First-principles data

Calculations on TaPb2CGe2 (No. 156) (external pressure of 1.5 GPa) with PBE yield a mean atomic volume of 22.3 Å3/atom.